DFT results

compound & space group & system & functional & remark & result \\
\hline
tetragonal MoAl2 intermetallic & P4/mmm, tetragonal & neutral Mo vacancy (VMo), +0.75% biaxial strain in the (001) plane, 48-atom supercell & GGA-PBE & - & density of electronic states g(E) within roughly 0.4 eV on either side of the Fermi level 0.506 states/eV per atom \\
WTi3O8 & C222 & - & GGA-PBEsol & doubtful & density of electronic states g(E) within roughly 0.4 eV on either side of the Fermi level 0.507 states/eV per atom; spin polarization ratio near the Fermi energy 35.46 % \\
monoclinic Ta6NbRu5Cu2 intermetallic & Pm, monoclinic & - & r²SCAN & - & density of electronic states g(E) within roughly 0.4 eV on either side of the Fermi level 0.575 states/eV per atom \\
tetragonal PdCoPt3Ni3 intermetallic & P-4m2, tetragonal & - & r²SCAN & - & density of electronic states g(E) within roughly 0.4 eV on either side of the Fermi level 0.948 states/eV per atom; spin polarization ratio near the Fermi energy -59.03 %; largest on-site spin moment 2.191 Bohr magnetons \\
orthorhombic HfAlN (hafnium aluminum nitride) & Pmn21, orthorhombic & substitutional C impurity at the N site (CN), 25% C substitution & GGA-PBE & - & density of electronic states g(E) within roughly 0.4 eV on either side of the Fermi level 0.179 states/eV per atom \\
FePdSi4 & R-3m & Ni substituting for Pd, 1 in 4 & r²SCAN & - & density of electronic states g(E) within roughly 0.4 eV on either side of the Fermi level 0.415 states/eV per atom \\
trigonal HfTaNbC3 (hafnium tantalum niobium carbide) & P-3m1, trigonal & - & SCAN & - & density of electronic states g(E) within roughly 0.4 eV on either side of the Fermi level 0.256 states/eV per atom \\
Ta2AgCu3 & P3m1 & - & r²SCAN & - & density of electronic states g(E) within roughly 0.4 eV on either side of the Fermi level 0.539 states/eV per atom \\
orthorhombic RuNi3Si8 (ruthenium nickel silicide) & Cmmm, orthorhombic & neutral Ni self-interstitial (Ni(i)), 24-atom simulation cell & LDA & - & density of electronic states g(E) within roughly 0.4 eV on either side of the Fermi level 0.285 states/eV per atom \\
Hf2ZrCN2 & P3m1 & Cl substituting for C, 1 in 4 & r²SCAN & - & density of electronic states g(E) within roughly 0.4 eV on either side of the Fermi level 0.277 states/eV per atom \\
LaNdH6 & R-3m & Lu substituting for Nd, 1 in 4 & LDA & - & density of electronic states g(E) within roughly 0.4 eV on either side of the Fermi level 0.623 states/eV per atom; spin polarization ratio near the Fermi energy 96.50 %; net magnetic moment of the simulation cell (spin only) 9.533 Bohr magnetons; largest on-site spin moment 2.971 Bohr magnetons \\
orthorhombic WGeSi & Fmm2, orthorhombic & neutral Si-on-Ge antisite defect (SiGe) (next to 1 Ge, 4 Si and 5 W), 27-atom simulation cell & AM05 & - & density of electronic states g(E) within roughly 0.4 eV on either side of the Fermi level 0.201 states/eV per atom \\
monoclinic AgAuNi4Sn4 intermetallic & Pm, monoclinic & - & GGA-PBEsol & - & density of electronic states g(E) within roughly 0.4 eV on either side of the Fermi level 0.360 states/eV per atom \\
orthorhombic Hf3P2SeS2 & Amm2, orthorhombic & - & GGA-PBE & - & density of electronic states g(E) within roughly 0.4 eV on either side of the Fermi level 0.199 states/eV per atom \\
HfTiSe4 & P-3m1 & Zr substituting for Ti, 1 in 4 & GGA-PBE & - & density of electronic states g(E) within roughly 0.4 eV on either side of the Fermi level 0.192 states/eV per atom \\
rhombohedral Co3NiSi4 (cobalt nickel silicide) & R3, rhombohedral & substitutional Mn impurity at the Ni site (MnNi), site fraction 1/4 & GGA-PBE & - & density of electronic states g(E) within roughly 0.4 eV on either side of the Fermi level 0.364 states/eV per atom \\
tetragonal AuIn2 intermetallic & P4/nmm, tetragonal & neutral In vacancy (VIn) (next to 1 Au and 12 In), 24-atom simulation cell & LDA & doubtful & density of electronic states g(E) within roughly 0.4 eV on either side of the Fermi level 0.391 states/eV per atom \\
trigonal PtCo2Ni intermetallic & P3m1, trigonal & - & GGA-PBE & - & density of electronic states g(E) within roughly 0.4 eV on either side of the Fermi level 0.964 states/eV per atom; spin polarization ratio near the Fermi energy -57.68 %; largest on-site spin moment 1.804 Bohr magnetons \\
WVS4 & P-6m2 & neutral Li interstitial, 24-atom cell & r2SCAN+D3(BJ) & doubtful: the cells may differ in a second way, such as a distortion that only some of them made, so their differences needn't come from the stated change & density of electronic states g(E) within roughly 0.4 eV on either side of the Fermi level 0.185 states/eV per atom \\
monoclinic WMoTe4 (tungsten molybdenum telluride) & P21/m, monoclinic & - & LDA & - & density of electronic states g(E) within roughly 0.4 eV on either side of the Fermi level 0.340 states/eV per atom \\
monoclinic Ti2ZrNbSi8 (titanium zirconium niobium silicide) & Cm, monoclinic & substitutional As impurity at the Si site (AsSi) (site 3 of 6), site fraction 1/32 & r²SCAN & - & density of electronic states g(E) within roughly 0.4 eV on either side of the Fermi level 0.351 states/eV per atom \\
Pd & Fm-3m & neutral O interstitial, 27-atom cell & GGA-PBEsol & doubtful & density of electronic states g(E) within roughly 0.4 eV on either side of the Fermi level 1.544 states/eV per atom \\
delta′-NbN & P63/mmc & neutral Nb vacancy, 36-atom cell & GGA-PBEsol & - & density of electronic states g(E) within roughly 0.4 eV on either side of the Fermi level 0.264 states/eV per atom \\
trigonal HfZrTiN3 (hafnium zirconium titanium nitride) & P3m1, trigonal & - & r²SCAN & - & density of electronic states g(E) within roughly 0.4 eV on either side of the Fermi level 0.343 states/eV per atom \\